DFT results

| formula | case | functional | remark | result |
|---|---|---|---|---|
| free-standing (001) slab of polar orthorhombic (Pca21) HfO2 with 8 cation layers | polar axis [001], coverage of 2 H2O per 26 Å² on each face, with 1 H⁺ per 26 Å² shifted from the positive face to the negative face | one-shot HSE06 on r2SCAN+rVV10 orbitals and geometries | not checked against measurements | γ_surf (mean of both faces, relative to the crystal and free H2O at 0 K) -0.1 J m-2; relative energy (references: bulk monoclinic P21/c and free H2O, 0 K) 53.2 meV per cation; parent-crystal ΔE vs. bulk monoclinic (P21/c) 71.9 meV per cation |
| a free-standing (111) film of 5 cation layers cut from non-polar orthorhombic (Pbcn) ZrO2 | indexed on a 5.0 × 5.6 × 5.2 Å cell, bare | r2SCAN+rVV10 | not checked against measurements; the Pbcn crystal isn't quite a minimum; it may have no barrier to the lower form; only metastable | γ_surf (mean of both faces) 1.5 J m-2; ΔE vs. bulk monoclinic (P21/c) 604.1 meV per cation; ΔE above the lowest-energy configuration found for the same film 87 meV per cation; magnitude of the vacuum-level step across the film 0.01 eV |